Ti₄CN₃ in No. 166 by r²SCAN+rVV10 => volume 9.6 A^3/atom
ScVO₄ in No. 63 by r2SCAN => ρ_calc 3.40 g cm⁻³, energy above the convex hull of competing phases 13 meV atom⁻¹, cohesive energy Ec 6.47 eV atom⁻¹ [measured: ScVO4 (I41/amd): density 3600 kg/m³]
SiSe in No. 62 by r²SCAN's bands fitted to HSE06's (with spin-orbit coupling) => electronic band gap used (HSE06 hybrid functional, spin-orbit effects included) 0.42 eV
B2 YIn in Pm-3m by isotropic Eliashberg theory in r²SCAN => isotropic Eliashberg Tc (r2SCAN, SOC-corrected where applicable) 0.0 K